{"formula": "c-Si", "case": "Se-Sn pair (Se_Si–Sn_Si), N↑ − N↓ equivalent to 0 μB at q = +2 and 1 μB at q = +1", "xc": "DD-r2SCAN", "remark": "such values missed their lab check", "vertical luminescence energy for conduction-band electron capture, initial defect charge +2 [eV]": 0.58, "vertical photoionisation energy for electron release from charge state +1 [eV]": 0.66, "vertical luminescence energy for valence-band hole capture, initial defect charge +1 [eV]": 0.49, "vertical valence-band-to-defect transition energy, initial charge +2 [eV]": 0.57}
{"formula": "wurtzite ZnO", "sg": "P63mc", "case": "Ir substituting for Zn (Ir_Zn), charge +1, spin 1, about Cs symmetry, nucleus: O with 3 Zn at 1.96 to 1.99 Å and 1 Ir at 2.14 Å, 2.14 Å from the atom with the most spin", "xc": "DD-PBE0 on HSE06 geometries", "¹⁷O isotropic hyperfine coupling constant [MHz]": -50.6, "axial component of the ¹⁷O hyperfine tensor, (A∥ − A_iso)/2 [MHz]": -9.04, "e²qQ/h for ¹⁷O [MHz]": 2.19, "net unpaired spin inside the atomic Voronoi polyhedron [electrons]": 0.196}